Zr vacancy on Al-terminated D023 Al3Zr(101), unreconstructed, termination with the lowest surface energy by DFT-PBEsol (remark: the same calculation in r2SCAN missed its lab check on pure metals' adatoms) -> migration barrier (along [010]) 2.08 eV, activation energy of diffusion, formation plus migration (along [010], stoichiometric crystal at 300 °C) 2.67 eV, migration barrier counted from the lowest metastable state on its path (along [010]) 1.73 eV
diffusion of the Si self-interstitial along the (111) twin boundary in MnP-type NiSi by DFT-PBEsol (remark: not checked against measurements) -> migration barrier (along [1-10]) 1.68 eV, migration barrier (in the plane, perpendicular to [1-10]) 1.77 eV
Ti5Si3 (P6_3/mcm), diffusion of interstitial Na by PBEsol on r²SCAN geometries (remark: not checked against measurements) -> migration barrier (along [001]) 0.66 eV, upper bound on the migration barrier (in all three dimensions) 4.17 eV, solution energy at the highest saddle (against bulk Na) 4.31 eV
LiAl (Fd-3m), Al vacancy by DFT-PBEsol (remark: the same calculation in r2SCAN missed its lab check on diffusion in compounds; its lowest form is Li vacancy plus Li on Al's site) -> migration barrier 1.14 eV, migration barrier counted from the lowest metastable state on its path 0.73 eV
vacancy left by removing one Al atom from the Al/Ru-terminated (211) surface of CsCl-type RuAl, unreconstructed by RPBE (remark: the same calculation in r2SCAN missed its lab check on pure metals' adatoms; its lowest form is Ru vacancy plus Ru on Al's site; a lower path may exist; uses lower magnetic states in which it wasn't relaxed; this ideal face wouldn't be stable in equilibrium) -> migration barrier (across [01-1]) 2.80 eV, activation energy of diffusion, formation plus migration (across [01-1], stoichiometric crystal at 300 °C) 3.14 eV, migration barrier counted from the lowest metastable state on its path (across [01-1]) 2.74 eV, saddle-point energy relative to the unreconstructed defect (across [01-1]) 1.94 eV
4H-SiC, diffusion of interstitial Zr, path: the lowest for long-range travel within one plane, charge +4 by DFT-PBEsol (remark: not checked against measurements) -> migration barrier 1.83 eV, migration volume (positive if pressure raises the barrier) -0.7 Å³, slope of the migration barrier with tensile biaxial strain in the (001) plane 67 meV/%, slope of the migration barrier with tensile strain under uniaxial stress along [100] (minimum over orientations) -23 meV/%, slope of the migration barrier with tensile strain under uniaxial stress along [100] (maximum over orientations) 58 meV/%
TaN (P-6m2), Ru migration by the interstitial mechanism by RPBE on r²SCAN geometries (remark: not checked against measurements) -> migration barrier (within the (001) plane) 1.95 eV, upper bound on the migration barrier (in all three dimensions) 3.31 eV, solution energy at the highest saddle (against bulk Ru) 12.75 eV
diffusion of the interstitial Cu along the Σ5 (310)[001] symmetric tilt grain boundary in rock-salt TiN by RPBE (remark: not checked against measurements) -> migration barrier (along [001]) 2.25 eV, migration barrier (along [1-30]) 2.54 eV, migration barrier in the easiest direction minus the bulk's 1.17 eV, migration barrier in the easiest direction minus the bulk's, plus the segregation energy -4.30 eV
the Ni vacancy on Si-terminated fluorite NiSi2(111), ideal cut, lowest-energy termination by DFT-PBEsol (remark: the same calculation in r2SCAN missed its lab check on pure metals' adatoms; a lower path may exist; a lower form of the defect may exist; this ideal face wouldn't be stable in equilibrium) -> migration barrier 1.78 eV
W adatom on W(321) (bcc), larger supercell (144 sites), unreconstructed surface by RPBE (remark: the same calculation in r2SCAN missed its lab check; a lower path may exist) -> migration barrier (across [-111]) 2.14 eV
Nb2N (P-31m), Mo migration by the vacancy mechanism, on Nb's site, paired with a vacancy of Nb by DFT-r2SCAN (remark: not checked against measurements; a lower path may be missing; activation energies built on it missed their lab check) -> migration barrier (within the (001) plane) 3.23 eV, top of the highest hop in which the guest moves (above the lowest guest-vacancy pair) 3.23 eV
Nb (Im-3m), Co migration by the interstitial mechanism by optB86b-vdW on r²SCAN geometries (remark: not checked against measurements; activation energies built on it missed their lab check) -> migration barrier (in all three dimensions) 0.05 eV
wurtzite GaN (P6_3mc), diffusion of interstitial K, path: the lowest for long-range travel within one plane, charge +1 by DFT-HSE06 (remark: not checked against measurements) -> migration barrier 0.51 eV, migration volume (positive if pressure raises the barrier) -0.2 Å³, slope of the migration barrier with tensile biaxial strain in the (001) plane -112 meV/%, slope of the migration barrier with tensile strain under uniaxial stress along [100] (minimum over orientations) -42 meV/%, slope of the migration barrier with tensile strain under uniaxial stress along [100] (maximum over orientations) -30 meV/%
vacancy left by removing one Lu atom from the Lu/Si-terminated (001) surface of CrB-type LuSi, unreconstructed by RPBE (remark: the same calculation in r2SCAN missed its lab check on pure metals' adatoms; this ideal face wouldn't be stable in equilibrium) -> migration barrier (along [100]) 1.59 eV, activation energy of diffusion, formation plus migration (along [100], stoichiometric crystal at 300 °C) 2.44 eV
diamond-cubic Ge (Fd-3m), H migration by the interstitial mechanism, path: the lowest for long-range travel, charge -1 by DFT-r2SCAN -> migration barrier 0.57 eV
ZrB2 (P6/mmm), Co migration by the interstitial mechanism by optB86b-vdW on r²SCAN geometries (remark: not checked against measurements) -> migration barrier (within the (001) plane) 1.45 eV, migration barrier (in all three dimensions) 1.72 eV, energy of the true interstitial above the lowest form, where it takes a host atom's site 0.93 eV, migration barrier as a true interstitial, never resting on a host atom's site 0.53 eV
periclase (MgO), diffusion of interstitial B, path: the lowest for long-range travel, charge -1 by DFT-PBEsol (remark: not checked against measurements) -> migration barrier 2.84 eV, migration volume (positive if pressure raises the barrier) 2.5 Å³
hcp Ru (P6_3/mmc), migration of the Cu_Ru–V_Ru pair, path: the lowest for long-range travel by DFT-PBEsol -> migration barrier 2.12 eV
ordered Hf0.5Zr0.5O2 (Pc), diffusion of interstitial Fe, an ordered alloy, path: the lowest for long-range travel along one line, charge +3 by DFT-PBEsol (remark: a change of spin could lower the barrier; not checked against measurements) -> migration barrier 3.09 eV
diffusion of the Cu self-interstitial along the coincidence interface of Al-terminated θ-CuAl2(001) with O-terminated α-quartz SiO2(0001), lattices matched 3:5 by surface cells, in-plane rotation 15°, SiO2 lattice strained to fit by 3.5% and -0.4% by RPBE (remark: the same calculation in r2SCAN missed its lab check; an idealized interface) -> migration barrier (along [010]) 1.01 eV, migration barrier (along [-100]) 1.01 eV, migration barrier in the easiest direction minus the bulk's 0.41 eV, migration barrier in the easiest direction minus the bulk's, plus the segregation energy -0.62 eV
BN (F-43m), migration of the Al_B–V_B pair, path: the lowest for long-range travel, charge -3 by DFT-r2SCAN (remark: not checked against measurements) -> migration barrier 3.34 eV
fcc Rh, diffusion of interstitial B, path: the lowest for long-range travel by RPBE -> migration barrier 2.05 eV
vacancy left by removing one Al atom from the Al/Rh-terminated (110) surface of CsCl-type RhAl, unreconstructed by DFT-PBEsol (remark: the same calculation in r2SCAN missed its lab check on pure metals' adatoms; a lower path may exist) -> migration barrier (across [001]) 2.31 eV, activation energy of diffusion, formation plus migration (across [001], stoichiometric crystal at 300 °C) 4.27 eV
MoP (P-6m2), diffusion of interstitial Co by HSE06 on r²SCAN geometries (remark: not checked against measurements; a hybrid on so coarse a k-mesh is unreliable in a metal) -> migration barrier (along [001]) 2.16 eV
ZrSi (Cmcm), Si_i defect by DFT-PBEsol (remark: the same calculation in r2SCAN missed its lab check on diffusion in compounds; a lower path may exist) -> migration barrier (along b) 2.66 eV, activation energy of diffusion, formation plus migration (along b, stoichiometric crystal at 300 °C) 7.08 eV
Ta2Si (I4/mcm), Ta–vacancy pair on the Si sublattice by RPBE (remark: the same calculation in r2SCAN missed its lab check on diffusion in compounds; a lower path may exist) -> migration barrier (in the basal plane) 5.93 eV, activation energy of diffusion, formation plus migration (in the basal plane, stoichiometric crystal at 300 °C) 10.81 eV
hexagonal La2O3 (P-3m1), diffusion of interstitial Sn, path: the lowest for long-range travel within one plane, charge 0 by DFT-HSE06 (remark: not checked against measurements) -> migration barrier 0.68 eV, migration volume (positive if pressure raises the barrier) 2.0 Å³, slope of the migration barrier with tensile biaxial strain in the (001) plane 74 meV/%, slope of the migration barrier with tensile strain under uniaxial stress along [100] (minimum over orientations) -118 meV/%, slope of the migration barrier with tensile strain under uniaxial stress along [100] (maximum over orientations) 158 meV/%
wurtzite ZnO (P63mc), Na migration by the interstitial mechanism, path: the lowest for long-range travel within one plane, charge +1 by DFT-PBEsol (remark: not checked against measurements) -> migration barrier 0.79 eV
Ti2AlC (P6_3/mmc), diffusion of interstitial Ru by HSE06 on r²SCAN geometries (remark: not checked against measurements; a hybrid on so coarse a k-mesh is unreliable in a metal) -> migration barrier (within the (001) plane) 0.63 eV
C (Fd-3m), As migration by the vacancy mechanism, path: the lowest for long-range travel, on C's site, paired with a vacancy of C, charge -1 by DFT-HSE06 (remark: depends on the cell's size) -> migration barrier 8.83 eV
isolated Si adatom on C40-phase TaSi2(11-20) with mixed Si/Ta termination, unreconstructed, termination with the lowest surface energy by RPBE (remark: the same calculation in r2SCAN missed its lab check on pure metals' adatoms; this ideal face wouldn't be stable in equilibrium) -> migration barrier (along [001]) 1.23 eV, migration barrier (across [001]) 1.17 eV
diamond cubic Si (Fd-3m), migration of the Bi_Si–V_Si pair, path: the lowest for long-range travel, charge -1 by DFT-PBEsol (remark: a change of spin could lower the barrier) -> migration barrier 1.53 eV